DFT results

Within DFT (LDA), delta-YH2 is found to have a density of states within about 0.4 eV of the Fermi level of 0.211 states/eV per atom. Ir substituting for Co (site 1 of 5) in Co5NiCu4 (P3m1) (6.67% Ir) was studied in DFT (r2SCAN), where its density of states within about 0.4 eV of the Fermi level equals 0.702 states/eV per atom, its spin polarisation near the Fermi level equals -56.59 %, its net spin moment of the cell equals 27.66 μB and its largest spin moment on one atom equals 1.914 μB. Nb substituting for Zr (next to 3 Si and 4 Zn) in Zr2ZnSi (#5) (1 in 14) was studied in SOGGA, where its density of states within about 0.4 eV of the Fermi level equals 0.648 states/eV per atom. Within DFT (r2SCAN), Zr substituting for Ti in Heusler TiCu2Al (1 in 8) is found to have a density of states within about 0.4 eV of the Fermi level of 0.407 states/eV per atom. A neutral vanadium-site vacancy in V2Ru3 (#139) (25-atom cell) was studied in HSEsol, where its density of states within about 0.4 eV of the Fermi level equals 0.411 states/eV per atom. Within HSE03, AuAg14Bi (#38) is found to have a density of states within about 0.4 eV of the Fermi level of 0.269 states/eV per atom. A neutral H interstitial in Mo2Si3C5 (Cm) (30-atom cell) was studied in r2SCAN+SOC (remark: doubtful: the average over energy may be far from the value at the Fermi level itself, and can even change the other way), where its density of states within about 0.4 eV of the Fermi level equals 0.311 states/eV per atom. Ga substituting for Ge in BaAg2Ge2 (#139) (10% Ga) was studied in r2SCAN+SOC, where its density of states within about 0.4 eV of the Fermi level equals 0.369 states/eV per atom. ScB4 (#127) was studied in DFT (r2SCAN), where its density of states within about 0.4 eV of the Fermi level equals 0.123 states/eV per atom. Within DFT (PBEsol), Ag substituting for Pd (next to 2 As) in Pd10CdGaAs2 (Pmmm) (10% Ag) (remark: doubtful: the average over energy may be far from the value at the Fermi level itself, and can even change the other way) is found to have a density of states within about 0.4 eV of the Fermi level of 0.222 states/eV per atom. Within hybrid DFT (HSE06), neutral antisite Zr on the Pt sublattice (5-fold site) in ZrPt2Si2 (#129) (40-atom cell) is found to have a density of states within about 0.4 eV of the Fermi level of 0.310 states/eV per atom. Within TASK, Hf substituting for U in UReB4 (#65) (1 in 4) is found to have a density of states within about 0.4 eV of the Fermi level of 0.505 states/eV per atom. ScZrGa4 (#216) was studied in DFT (r2SCAN), where its density of states within about 0.4 eV of the Fermi level equals 0.383 states/eV per atom. Within DFT (r2SCAN), Y substituting for Hf in Hf2TiSe4Te2 (#12) (1 in 6) is found to have a density of states within about 0.4 eV of the Fermi level of 0.227 states/eV per atom. NiPt2AgCu4 (#25) was studied in DFT (r2SCAN), where its density of states within about 0.4 eV of the Fermi level equals 0.649 states/eV per atom, its shear modulus (Hill average) equals 53.39 GPa, its Young's modulus (Hill average) equals 145.8 GPa, its energy of mixing from Ni3AgCu4 and Pt3AgCu4 in the Pmm2 structure equals -12.60 meV/atom, its Poisson's ratio (Hill average) equals 0.365 and its longitudinal speed of sound in a polycrystal equals 4.427 km/s. Within vdW-DF-cx, a neutral Al-site vacancy (9-fold site) in FeAl3Si2 (#108) (24-atom cell) is found to have a density of states within about 0.4 eV of the Fermi level of 0.350 states/eV per atom. Mn substituting for Ni (site 2 of 2) in CoPt4Ni2Cu (#99) (12.5% Mn) was studied in DFT (PBEsol), where its density of states within about 0.4 eV of the Fermi level equals 1.158 states/eV per atom, its spin polarisation near the Fermi level equals -27.21 %, its net spin moment of the cell equals 20.37 μB and its largest spin moment on one atom equals 3.285 μB. Fe substituting for Ni in D019 Ni3In (1 in 18) was studied in SOGGA, where its density of states within about 0.4 eV of the Fermi level equals 1.077 states/eV per atom, its spin polarisation near the Fermi level equals -22.61 %, its net spin moment of the cell equals 5.461 μB and its largest spin moment on one atom equals 2.778 μB. Neutral antisite Mg on the Au sublattice in Mg3Pt2Au (#123) (54-atom cell) was studied in vdW-DF-cx, where its density of states within about 0.4 eV of the Fermi level equals 0.253 states/eV per atom. A neutral C-site vacancy in ZrNbAlC (#187) (32-atom cell) was studied in hybrid DFT (HSE06), where its density of states within about 0.4 eV of the Fermi level equals 0.370 states/eV per atom. Within DFT (r2SCAN), ZrTi3Pd12 (#123) is found to have a density of states within about 0.4 eV of the Fermi level of 0.763 states/eV per atom. Within r2SCAN+D3(BJ)-ATM, neutral antisite Ti on the Al sublattice (next to 3 Al, 2 Mo and 7 Ti) in Ti4MoAl3 (#8) (32-atom cell) is found to have a density of states within about 0.4 eV of the Fermi level of 0.816 states/eV per atom. Within HSE12, a neutral As-site vacancy in Ti6ZnAs2 (#157) (54-atom cell) is found to have a density of states within about 0.4 eV of the Fermi level of 0.483 states/eV per atom. Within DFT (LDA), Rh3Ni (#47) is found to have a density of states within about 0.4 eV of the Fermi level of 1.603 states/eV per atom.